{"compound": "Sr2Sn", "space_group": "Fm-3m", "method": "SCAN", "conduction-band effective mass [m₀]": 0.52}
{"compound": "BiCuO2", "space_group": "P63/mmc", "method": "DFT (LDA)", "remark": "doubtful: the gap is so narrow that the bands may be inverted", "conduction-band effective mass [m₀]": 0.39}
{"compound": "Ba2O2Te", "space_group": "C2/m", "method": "DFT-HSE06", "conduction-band effective mass [m₀]": 0.43}
{"compound": "BeCd2Se3", "space_group": "P3m1", "method": "LDA (VWN)", "conduction-band effective mass [m₀]": 0.09}
{"compound": "MnO2S2Sr2Zn", "space_group": "Cm", "method": "DFT-r2SCAN", "conduction-band effective mass [m₀]": 0.30}
{"compound": "Ge4MgSSe4", "space_group": "R3m", "method": "rVV10", "conduction-band effective mass [m₀]": 0.24}
{"compound": "HgI6RhTl", "space_group": "P312", "method": "DFT-r2SCAN", "conduction-band effective mass [m₀]": 0.56}
{"compound": "Ca2Ge2HfO10Zr", "space_group": "P-1", "method": "DFT-r2SCAN", "conduction-band effective mass [m₀]": 0.49}
{"compound": "B2CS", "space_group": "I-42d", "method": "DFT-PBEsol", "conduction-band effective mass [m₀]": 0.36}
{"compound": "Rb2MgCdF6", "space_group": "Fm-3m", "method": "HLE17", "conduction-band effective mass [m₀]": 0.68}
{"compound": "HfLiPbRh", "space_group": "F-43m", "method": "DFT-PBEsol", "remark": "doubtful", "conduction-band effective mass [m₀]": 2.38}
{"compound": "ordered AlAs0.8Sb0.2", "space_group": "Imm2", "method": "DFT-r2SCAN", "conduction-band effective mass [m₀]": 0.32}